compound & method & remark & result \\
\hline
Al0.8In0.2O1.5 on top of GaN & dielectric-dependent PBE0 & a learned potential made the glass & computed gate dielectric bandgap 5.574 eV \\
bilayer with WTeSe on top of PtS2 & r²SCAN+rVV10 & - & interlayer binding energy 16.12 meV/Å²; van der Waals gap 3.412 angstrom; interfacial dipole -0.06 eV \\
Pt2Ge–GaN(000-1) interface & r2SCAN meta-GGA & - & interface energy E_int 1.28 J/m² \\
Sr–ZnTe(110) interface & r²SCAN with HSE06 band edges & this method failed a lab check: a barrier's change between two contacts on one III–V crystal; this method failed a lab check: a barrier's change between two nitrides or other such compounds on Si or Ge & Φ_Bn 0.71 eV; Φ_Bp 1.25 eV \\